{"compound": "orthorhombic Ba2Ni2SnSbGe4", "space_group": "Amm2", "system": "in the unit cell of Ba2Pt2SnSbGe4", "method": "DFT-PBEsol", "DOS near E_F (about ±0.2 eV) [states/eV per atom]": 0.384}
{"compound": "PtNiGe2Si2", "space_group": "R-3m", "system": "-1.2% uniaxial strain along [0001]", "method": "DFT-r2SCAN", "average Poisson strain [%]": 0.402}
{"compound": "orthorhombic mercury lead sulfide (HgPbS)", "space_group": "Pmn2_1", "method": "DFT-PBEsol", "remark": "without LO-TO splitting", "ω_max(Γ) [1/cm]": 201}
{"compound": "rhombohedral Cs3SbF6", "space_group": "R3", "method": "DD-r²SCANH", "calculated band gap [eV]": 8.20}
{"compound": "orthorhombic LuTi2AlGa3 intermetallic", "space_group": "Fmm2", "method": "DFT (LDA)", "remark": "doubtful: it includes the strain energy of another functional's geometry", "ΔE_f [eV per atom]": -0.54}
{"compound": "monoclinic Pd4Au intermetallic", "space_group": "C2/m", "method": "optB88-vdW", "average volume per atom [Å³ per atom]": 15.9}
{"compound": "TaNi", "space_group": "P4/mmm", "system": "on the lattice of TaPd", "method": "AM05", "DOS near E_F (about ±0.2 eV) [states/eV per atom]": 0.983, "mean Fermi speed [10⁵ m/s]": 4.130, "largest single-site spin moment (m_max) [μB]": 0.000}
{"compound": "cubic CaLaInSn intermetallic", "space_group": "F-43m", "method": "PET-OMat-S (machine-learned potential)", "B_0 [GPa]": 43}
{"compound": "monoclinic CaFeS2O8", "space_group": "C2/m", "method": "DFT-PBEsol", "lowest zone-center optical phonon frequency (negative if imaginary) [1/cm]": 35.62}
{"compound": "monoclinic Y4Te3SeS3", "space_group": "C2", "method": "DFT-PBEsol", "ΔE_f [eV per atom]": -1.71}
{"compound": "tetragonal In2Al intermetallic", "space_group": "I4/mcm", "method": "DFT-r2SCAN", "average volume per atom [Å³ per atom]": 23.4}
{"compound": "tetragonal tantalum niobium antimonide (Ta2NbSb)", "space_group": "P4_2/mmc", "method": "PET-MAD-S 1.6 (machine-learned potential)", "ΔE_f [eV per atom]": -0.22}